| Compound | Space group | Functional | Modulus of rigidity [GPa] | Young's modulus E [GPa] |
|---|---|---|---|---|
| Ga₂Hf₅N₃ | #166 | DFT-r2SCAN | 122 | 300 |
| Fe₈Co₂Cu | #12 | DFT-r2SCAN | 85 | 221 |
| Co₇O₂(AsO₆)(AsO₄) | #74 | r²SCAN+U | 63 | 167 |
| AgCuZnGeTe₄ | #82 | DFT-r2SCAN | 20 | 54 |
| Ag₂MgSnSe₄ | #121 | r²SCAN+rVV10 | 12 | 33 |
| CoAs₂ | #14 | DFT-r2SCAN | 105 | 252 |
| As₁₆S₁₇ | #1 | DFT-r2SCAN | 3 | 8 |
| V3Si2O8 | P21/c | DFT-r2SCAN | 69 | 177 |
| LiNi3AlO5 | Cm | r²SCAN+U | 112 | 281 |
| LiSi2N3 | Cmc21 | r²SCAN+rVV10 | 132 | 314 |
| BeIn2Te4 | I-4 | r²SCAN+rVV10 | 20 | 50 |
| TiCo₇ | #225 | DFT-r2SCAN | 101 | 257 |
| YMgAu | #189 | DFT-r2SCAN | 25 | 67 |
| NiAs-type MnSb | - | DFT-r2SCAN | 34 | 84 |
| Ta₄Nb₂C₅ | #12 | DFT-r2SCAN | 179 | 440 |
| CoMnN2 | R-3m | DFT-r2SCAN | 138 | 351 |